DFT results

formula	space group	functional	result
RaGdMn₂O₅	P4/mmm	r2SCAN+U	computed band gap 0.00 eV
Ba₂ZrTe₂S₂	I4/mmm	HSE06	computed band gap 0.57 eV
NaMg₄V₃O₁₂	I-42d	r2SCAN	VB1–VB2 splitting 0.00 eV
CaNi₂O₄	Cmcm	HSE06	maximum magnitude of the atomic-sphere moment μ(Ni) 0.96 μB; maximum magnitude of the atomic-sphere moment μ(O) 0.10 μB